Computed values

r2SCAN meta-GGA gives Cl grain-boundary diffusion in the Σ = 11 (113)[1-10] symmetric tilt GB of FCC Ir (remark: this method missed its lab check) a diffusion barrier of the Cl_IrV_Ir pair along [1-10] of 2.40 eV and a diffusion barrier of the Cl_IrV_Ir pair along [33-2] of 3.24 eV.